First-principles data

At the r2SCAN+rVV10 level, silicon-doped Pca2_1 ZrO2 (6.25% of cation sites) with the dopants filling neighbouring cation planes perpendicular to the polar c axis successively (unstrained Zr30Si2O64 supercell) shows a mean Born effective charge of Si of 4.08 e, a mean Born effective charge of Zr of 5.35 e and a mean Born effective charge of O of -2.64 e.